Simulation summary

At the DFT (r2SCAN) level, monoclinic P21/c ZrO2 doped with 12.5% Sn on the cation sites (stress-free, one quasi-random Zr28Sn4O64 cell) (remark: not checked against measurements) shows a minimum pseudocubic lattice parameter of 5.153 Å, a pseudocubic lattice parameter bpc, with apc ≤ bpc ≤ cpc of 5.193 Å and a largest pseudocubic lattice parameter of 5.358 Å.
At the ωB97M-V//r²SCAN+rVV10 level, HCl on Cl-terminated Si0.5Ge0.5(100)-(2×1), with one Cl per dimer atom (coverage 0.82 per nm², intact) (remark: not checked against measurements; one random arrangement of the alloy) shows an adsorbate binding energy Eb (more negative = stronger binding) of -0.16 eV.
According to DFT (r2SCAN), an O atom (bonded to 1 In and 2 Ga; 3.01 Å from the defect) at an O vacancy (charge +2; the missing O was bonded to 1 In, 1 Ga and 1 Zn; nearest metals Ga at 2.0 Å, Zn at 2.1 Å, In at 2.3 Å, Ga at 2.6 Å and Ga at 3.3 Å) in amorphous InGaZnO4 with a low mass density of 5.53 g cm⁻³ (remark: such values missed their lab check; a learned potential made the glass; includes a lasting rearrangement of the glass) has an oxygen-17 quadrupolar coupling C_Q of 6.10 MHz and an asymmetry parameter η of the electric field gradient tensor of 0.23.
According to r²SCAN+rVV10//rev-vdW-DF2, atomic O adsorbed on Ni-terminated δ-Ni2Si(100) (axes b < a < c) (remark: the same calculation in rev-vdW-DF2 missed its lab check) has a formation energy w.r.t. H2O(g) + H2(g) of -0.35 eV.